Simulation summary

the reaction SiI2N(C(CH3)(NCH(CH3)2))(CH(CH3)2)* → SiIN(C(CH3)(NCH(CH3)2))(CH(CH3)2)* + I* on Si-terminated NiSi2(111) by harmonic transition-state theory on rev-vdW-DF2 (remark: this method missed its lab check on barriers) -> log10 k_f(200 °C) in s⁻¹ 9.5, log10 k_f(300 °C) in s⁻¹ 10.1, log10 k_f(400 °C) in s⁻¹ 10.4, 300 °C reverse rate constant per site at unit coverages, log10(k/s⁻¹) 5.1
amorphous InZnO_x (In/Zn = 1/2), In atom (bonded to 6 O; 2.82 Å from the defect) at interstitial H (charge +1; as a hydroxyl; nearest metals Zn at 2.3 Å, In at 2.6 Å, In at 2.8 Å, In at 2.9 Å and Zn at 3.2 Å) by LAK on r2SCAN geometries (remark: such values missed their lab check, which had only other elements; a learned potential made the glass) -> C_Q (e²qQ/h) of ¹¹⁵In 195 MHz
gas-phase dissociative ionization e⁻ + HfCp(NMe2)3 → HfCp(NMe2)2⁺ + NMe2 + 2 e⁻ by B2GP-PLYP-D3(BJ)//ωB97X-D3(BJ) (remark: not checked against measurements) -> thermochemical threshold E_th(0 K) 9.15 eV
gas-phase dissociative ionization e⁻ + InMe(SH) → InMe⁺ + SH + 2 e⁻ by CCSD(T)//ωB97X-D3(BJ) (remark: not checked against measurements) -> thermochemical threshold E_th(0 K) 9.18 eV
O vacancy near the interface of amorphous HfO2 on monolayer MoS2, 3.1 Å into the amorphous HfO2 from interface 1, total charge +1, reaction: H in the O vacancy → the vacancy + H on a nearby anion by HISS + transition-state theory with a kT/h prefactor (remark: one path at one site in one model; the products have a lower arrangement; not checked against measurements) -> log10(k_reverse [s⁻¹]) at 125 °C, incl. ZPE 7.6, log10(k_reverse [s⁻¹]) at 400 °C, incl. ZPE 10.0
monoclinic HfO2, Br incorporated on the O sublattice, O sublattice position coordinated by 3 Hf atoms, mean separation 2.08 Å, total spin magnetization 1 μB (charge state 0), 0 μB (charge state -1) by HSE06 (remark: the host also self-traps holes; such values missed their lab check) -> PL band width W(0 K) for hole capture by the -1 state 0.46 eV
reaction of Zn(C2H5)2 with N2H4 to form Zn(NH2NH)(C2H5) and C2H6 in the gas phase by ωB97X-D3(BJ) -> molar reaction entropy Δ_rS at T = 298 K and p = 1 bar -3.1 J/(mol K), vibrational zero-point term in Δ_rH -1.7 kJ mol⁻¹
zinc-blende GaP (F-43m), O on P's site, charge +1, no free-carrier scattering by HSE06 (partly with r2SCAN force constants) + T-matrix and Boltzmann transport (remark: the same calculation in r2SCAN missed its lab check on dopants that give free carriers; the defect's scattering is probably a little low) -> 300 K lattice thermal conductivity at a defect density of 1E17 cm-3 112 W/(m K), κ_ph (T = 300 K, n_def = 1 × 10¹⁸ cm⁻³) 102 W/(m K), 300 K lattice thermal conductivity at a defect density of 1E19 cm-3 72.9 W/(m K), 300 K lattice thermal conductivity at a defect density of 1E20 cm-3 36.7 W/(m K), lattice thermal conductivity at 300 K for a defect concentration of 1 × 10²¹ cm⁻³ 14.5 W/(m K)
sapphire (Al2O3), N incorporated on the O sublattice, lowest-energy structure taken separately for each charge by HSE06 (remark: the spin is unsure; not checked against measurements) -> hydrostatic strain-induced shift in formation energy for charge state q = +1 at ΔV/V = -1.5%, with E_F at the valence band maximum 88 meV, hydrostatic strain-induced shift in formation energy for charge state q = +1 at ΔV/V = +1.5%, with E_F at the valence band maximum -90 meV, change in defect formation energy at -2% biaxial strain in the (001) plane for charge state +1, with the Fermi level at the VBM 354 meV, change in defect formation energy at +2% biaxial strain in the (001) plane for charge state +1, with the Fermi level at the VBM -157 meV, E_form(ε = -1%) − E_form(ε = 0), uniaxial σ ∥ [100], q = +1, E_F = E_V, lowest-energy orientation 42 meV, E_form(ε = +1%) − E_form(ε = 0), uniaxial σ ∥ [100], q = +1, E_F = E_V, lowest-energy orientation -48 meV
Mo(PhEt)2 adsorbed on Mo(110) precovered with 4.6 CN per nm², 1.75 nm² cell, PhEt: ethylbenzene by RPBE//rev-vdW-DF2 (remark: the same calculation in rev-vdW-DF2 missed its lab check on clean surfaces) -> E_ad (negative = bound) 1.07 eV, change in E_ads with respect to the pristine surface (positive = less strongly bound) 0.85 eV
adsorbate-free Ir(111), Cl atom (in Cl3Si; bonded to Si, and to Ir of the surface) of reacted Si2Cl6 (split into Cl2Si (on Ir), Cl3Si (on Ir) and Cl (on Ir)), areal coverage of 0.98 per square nanometer by RPBE ΔSCF on r2SCAN+rVV10 geometries (remark: its lab check passed, but had no case like this; other products may be lower) -> BE(Cl 2p3/2) relative to the Fermi edge with single-line experimental calibration 198.84 eV
amorphous InGaZnO4 of low density (5.53 g/cm³), O atom (bonded to 1 In and 3 Zn; 3.85 Å from the defect) at an O vacancy holding one H (charge -1; as H on metal; the missing O was bonded to 1 Ga and 2 Zn; nearest metals Zn at 1.8 Å, Zn at 2.5 Å, Ga at 2.7 Å, Zn at 3.4 Å and Ga at 3.8 Å) by r²SCAN (remark: not checked against measurements; a learned potential made the glass; metals trap two of the electrons, and in HSE06 such forms are almost never as stable as charge +1; without the cell's charged background, about 0.2 eV higher per unit of positive charge; with the core hole its sign may differ) -> O 1s binding energy shift without final-state effects, relative to the O average in the defect-free film 0.00 eV, initial-state ΔBE(O 1s) vs. the same atom without the defect 0.01 eV
gaseous Ni(CO), name: carbonylnickel by B2GP-PLYP-D3(BJ)//ωB97X-D3(BJ) (remark: this method's mean absolute error is over its lab check's limit; the double hybrid and the other functionals disagree) -> adiabatic IE 8.67 eV
amorphous 2:2:1 indium-gallium-zinc oxide, Ga atom (bonded to 4 O at 1.86 to 1.92 Å), quenched sample no. 1, free of defects by LAK on r2SCAN geometries (remark: such values missed their lab check; a learned potential made the glass; the sign means little, as η is near 1) -> nuclear quadrupole coupling constant C_Q of ⁷¹Ga -14.4 MHz
clean platinum (111) surface, MoCl5 adsorbed on a full inhibitor layer of acetylacetone (enol) (bound by Hacac → C5H7O2* + ½ H2; 2.4 per nm²), cell footprint 1.67 nm² by optB88-vdW//r2SCAN+rVV10 (remark: not checked against measurements) -> energy change on adsorption of the intact molecule (negative if bound) -0.91 eV
zinc-blende GeSi (F-43m), interstitial O by DD-RSH-CAM -> nearest-neighbor O-Si distance (charge state 0) 1.59 Å
AlCl3 adsorbed on bare Ru(0001), coverage 0.99 per nm², intact by r2SCAN+rVV10 (remark: this method missed its lab check; counts from the monomer, though the vapour can be largely dimers; at best metastable, as a reacted form is lower in r2SCAN+rVV10) -> energy of adsorption, negative when adsorption is favorable -2.65 eV
tetragonal (P42/nmc) Hf0.5Zr0.5O2 co-doped with Gd on 3.12% and Ga on 3.12% of the cation sites, with compensating vacancies on 1.56% of the O sites, fully relaxed Hf15Zr15GdGaO63 supercell, one special quasi-random structure by HSE06 (remark: not checked against measurements; the tetragonal cell is distorted, and is tetragonal only on average) -> shortest axis of the pseudocubic unit cell 5.082 Å, b_pc (a_pc ≤ b_pc ≤ c_pc) 5.085 Å, longest pseudocubic lattice constant 5.198 Å
aqueous-phase Ge-O bond scission by HCl in the SiGe oxide model cluster Ge(OH)3-OSiH3, 3 more waters included explicitly, 1 mol dm⁻³ etchant with its components already associated, proceeds associatively by r2SCAN-D4/SMD//B3LYP-D4 (remark: this method missed its lab check) -> Gibbs free energy of activation ΔG‡ at 25 °C for the greatest climb from the reactants or any previously reached minimum 35.0 kJ mol⁻¹, lg(k/s⁻¹) per bond from Eyring theory at 25 °C and c(preassociated etchant) = 1 mol/L 6.7
gaseous ZrMe2, name: dimethylzirconium by ωB97M-V without VV10//ωB97X-D3(BJ) (remark: a ground state's spin is unsure) -> electric dipole moment 1.49 D
perovskite SrTiO3 with 1 Zr for Ti in 4 formula units, (110) film clamped to the lattice of SrRuO3, space group P1, pseudocubic axes a ≤ b by PBEsol (remark: not checked against measurements; for one orientation of the dopants) -> lattice constant a 3.939 Å, b lattice parameter 3.941 Å, cell length c 3.900 Å, cell volume per formula unit 60.53 Å3, average inter-octahedral bond angle at the shared anions 164.4 deg, greatest deviation of any interaxial angle from 90° 1.2 deg
amorphous-phase HfF4, reaction Hf(PMe3)* + 4 F* → Hf vacancy + HfF4(PMe3)(g) at a top Hf atom (originally bonded to 6 F), simulation cell with a 1.39 nm² cross-section parallel to the surface by ωB97M-V//r2SCAN+rVV10 (remark: not checked against measurements; one site of one small amorphous model) -> desorption energy (E_des) of the etch product 3.66 eV
gas-phase dissociation MgH(OEt) → MgH + OEt by ωB97M-V//ωB97X-D3(BJ) (remark: not checked against measurements; a structure keeps a stray imaginary mode) -> ΔE_diss(0 K) 4.14 eV
dissociation of adsorbed AlHI into adsorbed AlH and I on the Al/Ni-terminated NiAl(110) surface by rev-vdW-DF2 (remark: this method puts whole depositions too far uphill) -> reaction energy at infinite separation of the adsorbed species 0.02 eV
intermediate in the aqueous cleavage of the Si-O bond of Si(C2H5)(OH)2-OSiH3 (a cluster model of a low-k film or a silane's monolayer) by acid hydrolysis with H3O⁺, 3 further explicit waters, etchant at 1 mol/L, associative path; at this point: adduct by B3LYP-D4/C-PCM -> length of the Si–O bond to the leaving group 1.834 Å
N-vacancy defect near the interface between Al2SiO5 and GaN(0001), 1.5 Å into the GaN from interface 1, the Ga face, (0001), of GaN against Al2SiO5, total charge +2, reaction: H in the N vacancy → the vacancy + H on a nearby anion by r2SCAN + harmonic transition-state theory (remark: one path at one site in one model; only H's modes are counted; no tunnelling; not checked against measurements) -> forward H/D kinetic isotope effect at 125 °C 1.7, forward H/D kinetic isotope effect at 400 °C 1.5, factor by which the reverse reaction is faster with hydrogen than with deuterium at 125 °C 5.4, factor by which the reverse reaction is faster with hydrogen than with deuterium at 400 °C 2.7
Sc/P co-substituted anatase TiO2 with 1 Sc and 1 P on the Ti sublattice per 8 f.u., stress-free Cm phase, most stable arrangement tested, ideal anatase frame with a ≤ b by PBEsol (remark: not checked against measurements; includes local shifts around the defects) -> avg. Ti polar shift ∥ a 0.000 Å, b component of the average Ti polar displacement 0.024 Å, mean Ti polar displacement along the c axis 0.018 Å
amorphous InZnO_x (In/Zn = 2/1), O atom (bonded to 5 In; 3.56 Å from the defect) at interstitial H (charge +1; as a hydroxyl; nearest metals Zn at 2.3 Å, In at 2.6 Å, In at 2.6 Å, Zn at 2.6 Å and In at 2.9 Å) by HSE06 on r2SCAN geometries (remark: such values missed their lab check; a learned potential made the glass) -> ¹⁷O quadrupolar coupling constant C_Q 3.28 MHz
oxidation of the Si–H bond in SiF3-H by H2O2 in aqueous solution, microsolvated by 3 additional H2O, c(etchant) = 1 mol/L, oxidation in multiple steps by DLPNO-CCSD(T)/CBS//B3LYP-D4 plus ωB97M-V/SMD solvation (remark: this method missed its lab check) -> Gibbs free energy of activation ΔG‡ at 25 °C for the greatest climb from the reactants or any previously reached minimum 79.4 kJ mol⁻¹, log10(k_Eyring/s⁻¹) per bond at 25 °C with 1 mol/L etchant -1.1
Mn at the Σ9 symmetric tilt grain boundary with [1-10] tilt axis and (114) habit plane in fcc Cu, Cu-site substitution in the boundary plane, coverage one solute per 1.08 nm² by r²SCAN (remark: this method missed its lab check) -> energy of the segregated solute minus that of the solute on a substitutional site in bulk Cu 0.03 eV
TiB2 (#191) by r2SCAN+rVV10 on rescaled r2SCAN geometries -> ΔE_f -1.13 eV atom⁻¹; vs experimental value: formation enthalpy -77.4 kcal/mol (298 K, oxygen bomb calorimetry)
free pair of neutral vanadium and arsenic atoms, lowest electronic state found, head-on collision, vs. center-of-mass energy by scalar-relativistic PBE0 (remark: not checked against measurements) -> distance of closest approach r_0 at E = 1000 eV 0.537 Å, distance of closest approach r_0 at E = 3000 eV 0.3775 Å